crystal & space group & system & functional & lowest optical phonon at the zone centre (negative if imaginary) [cm⁻¹] \\
\hline
Nb3RuO8 & Immm & - & LDA & -217.4 \\
HfMgAs2 & R-3m & - & PBE & 98.61 \\
B1 RbH & - & (001) in-plane biaxial strain of +1.5% & PBEsol & 394.8 \\
wurtzite CdS & P6_3mc & sheared by +2.25% between the [11-20] and [0001] axes & MACE-MPA-0+D3(BJ) (machine-learned potential) & 32.78 \\
ordered MoS0.5SeTe0.5 & P3m1 & +1.5% biaxial strain in (0001), no Poisson relaxation & PBE+D3(BJ) & 29.97 \\
ordered Mg0.5Cd0.5Te & P-4m2 & under uniaxial strain of +1.2% in the [001] direction & PBE+D3(BJ) & 43.19 \\
CdCuNaTe2 & P-4m2 & - & PET-OMat-S (machine-learned potential) & 31.34 \\
cubic CsGeCl3 & Pm-3m & - & CHGNet 0.3.0 (machine-learned potential) & -126.3 \\
ZrSSe & - & 2D slab & LDA & 115.7 \\
Zr8C3N5 & C2/m & ordered C2/m structure with 54% unlike-atom pairs & PET-OMat-S (machine-learned potential) & 111.7 \\
ordered Hg0.5Cd0.5Se & P3m1 & at 3 gigapascals & PBEsol+D3(BJ) & 10.53 \\
fluorite-type CoSi2 & Fm-3m & - & PET-OMAD-S (machine-learned potential) & 330.1 \\
half-Heusler BiNiY & F-43m & - & vdW-DF2 & 130.7 \\
ordered AlAs0.5Sb0.5 & P3m1 & - & optB88-vdW & 55.35 \\
fluorite-type Ga2Au & - & - & PBE & 132.1 \\
Hg3S2Se & Imm2 & - & PET-OMat-S (machine-learned potential) & 25.10 \\